At the DFT (r2SCAN) level, titanium replacing zirconium in cubic ZrN (zirconium nitride) (Fm-3m) (remark: not checked against measurements) shows a solution energy of Ti relative to bulk Ti and bulk Zr of 0.40 eV.
According to r2SCAN with HSE06 band edges, Ce on In's site in bixbyite In2O3 (Ia-3) (on the 24d site with 6 O neighbours at a mean 2.19 Å) (remark: a further charge may be stable; not checked against measurements) has a q_max (stable charge states) of 1 e and a q_min (lowest stable charge state) of 0.00 e.